Computed values

Compound, Space group, Theory, Remark, Energy of mixing from Mg2CdHgTe4 and Mg2CdHgSe4 in the I-4 structure [meV/atom]
Mg2CdHgTe3Se, P1, HSE, doubtful: it includes the strain energy of another functional's geometry, 6.386